orthorhombic ordered Mo0.75W0.25S2 (Imm2, no. 44)
functional: r2SCAN
calculated band gap E_g: 0.91 eV

ordered Sn0.5Ge0.5Se, 2D form, in-plane ε_xx = ε_yy = +2%
functional: PBE
calculated band gap E_g: 1.11 eV